Computed values

TiFePd₄ intermetallic (No. 65), neutral Ti-site vacancy, 36-atom cell, from the pure elements / MACE-MPA-0 (machine-learned potential) / formation energy E_f: 2.89 eV
ordered Ta₀.₁₂₅Nb₀.₈₇₅P (No. 35), O atom occupying a P lattice site (site 3 of 5), 12.5% O / AM05 / average DOS within approximately ±0.4 eV of the Fermi level: 0.355 states/eV per atom
In4SnTe5 (I4/mmm), (110) surface, 12.4 Å film / mBEEF (remark: doubtful: it includes the strain energy of another functional's geometry) / surface energy σ: 0.13 J/m2
LaYNi4Sn2 (P-6m2), (11-20) surface, 4.3 Å film / DFT-r2SCAN / WF: 3.22 eV
Fr2PdBr6 (Fm-3m), (111) surface, 6.2 Å film / PET-MAD-S 1.6+D3(BJ) (machine-learned potential) / surface energy σ: 0.21 J/m2
Ta₅Ti₃C₈ (tantalum titanium carbide) (No. 21) / OFR2 / average DOS within approximately ±0.4 eV of the Fermi level: 0.303 states/eV per atom
YInSe₃ (yttrium indium selenide) (No. 156), neutral In-site vacancy, 35-atom cell / r²SCAN+D3(BJ) / average nearest-neighbor outward relaxation at the defect site: -0.191 Å / maximum displacement of a host atom from its unrelaxed position: 0.259 Å
CdZn₂Se₃ (cadmium zinc selenide) (No. 11), atomically thin sheet, 2 layers / HSE06+D3 / mean nearest-neighbour (NN) spacing: 2.538 Å / thickness t measured between outermost atomic centres: 8.629 Å / mean interlayer distance: 5.356 Å
ordered Cs₀.₅Rb₀.₅CaAs (No. 99) / DFT-r2SCAN / volume per atom: 36.3 Å³ per atom
Sr3Ni4Sb4 (I-42m) / SOGGA / average DOS within approximately ±0.4 eV of the Fermi level: 0.667 states/eV per atom
YLuO₃ (yttrium lutetium oxide) (No. 161), (11-20) surface plane, 5.7 Å film / SevenNet-0+D3(BJ) (machine-learned potential) / surface energy σ: 1.44 J/m2
ordered PbS₀.₄Se₀.₆ (No. 71) / DFT-HSE06 / calculated minimum direct band gap: 0.801 eV
Mn₂Co₃Ge (manganese cobalt germanide) (No. 164), (10-10) surface plane, 10.4 Å film / GAM / magnetization M: 1.73 μ_B/atom
LaAgIn₅ intermetallic (No. 123), neutral In interstitial, 28-atom cell / DFT-HSE06 / average DOS within approximately ±0.4 eV of the Fermi level: 0.377 states/eV per atom
ordered Cd₀.₆₂₅Zn₀.₃₇₅S₀.₈₇₅Te₀.₁₂₅ (No. 8), neutral interstitial O, 32-atom cell, from the pure elements / DFT-r2SCAN / formation energy E_f: -0.32 eV
MgRh5Zn4 (P4/mmm), (110) surface, 4.2 Å film / HISS / WF: 4.65 eV